Computed values

compound  symmetry  case  method  remark  result
In5GaAs2P4  P1  -  PBE+D3  -  hole mass (harmonic mean over directions) 0.114 m_e
lanthanum yttrium oxide (LaYO3)  P-3m1  (11-20) surface, 7.5 Å film  DFT-r2SCAN  -  surface energy 1.17 J/m2
LiPbOI(010)  C2/m  10.1 Å film  MACE-MPA-0 (machine-learned potential)  -  surface energy 0.20 J/m2
CaCdSn4Cu2O8  I4mm  -  SevenNet-l3i5 (machine-learned potential)  doubtful: it includes the strain energy of another functional's geometry  energy of mixing from CaSn2CuO4 and CdSn2CuO4 in the P4mm structure -1.717 meV/atom
HfNbC2  -  (11-20)-oriented film, about 8 Å thick ({110} on the underlying cubic axes), with W for the outermost Nb  DFT-PBE  -  work function 3.82 eV
TaMoS4  P-6m2  neutral Mo-on-Ta antisite, 24-atom cell  DFT (LDA)  -  density of states within about 0.4 eV of the Fermi level 0.286 states/eV per atom
CoNi2Ge6  Immm  -  MACE-MPA-0 (machine-learned potential)  -  elastic Debye temperature 310.7 K
HfSeTe  P3m1  sheet, 2 layers  PBE+D3(BJ)  -  cleavage energy 0.48 J/m2
ordered Mg0.5Cd0.5Te(11-20)  R3m  4.6 Å film  DFT-HSE06  -  electron affinity 2.97 eV
zirconium disilicide (ZrSi2)  Cmcm  (001) surface, 7.4 Å film  DFT-r2SCAN  -  density of states within about 0.2 eV of the Fermi level 0.376 states/eV per atom
Sc4In2YGaN8  Immm  -  PET-OMAD-S+D3(BJ) (machine-learned potential)  -  energy of formation -1.31 eV/atom
NbMn  Cmmm  (010) surface, 8.9 Å film  DFT (LDA)  doubtful: it includes the strain energy of another functional's geometry  surface energy 2.52 J/m2